| compound | space group | case | theory | result |
|---|---|---|---|---|
| BiAsSe3 | R3m, #160 | at 3 GPa | optB88-vdW | V/N 25 Å³/atom |
| PtNO2F6 | Cmmm, #65 | at 4.5 GPa | r2SCAN+D3(BJ) | magnetic moment 0.1 μB/atom |
| FeNbF6 | Fm-3m, #225 | -0.5% biaxial strain in the (001) plane | DFT (LDA) | average DOS within approximately ±0.2 eV of the Fermi level 0.534 states/eV per atom; spin polarisation of the electronic states near the Fermi level -99.99 %; maximum local spin moment 3.528 μ_B; strain energy Es 0.586 meV/atom; direction-averaged in-plane stress σip (positive for tension) -1.294 GPa |
| ZrGaAl2 | Fmmm | - | DFT-r2SCAN | lattice parameter a 5.529 angstrom; b lattice parameter 5.534 angstrom; c-axis lattice parameter 9.129 angstrom; density ρ 5.111 g/cm^3; average nearest-neighbour interatomic distance 2.764 angstrom; average distance from Zr to its 12 nearest neighbors 2.925 angstrom |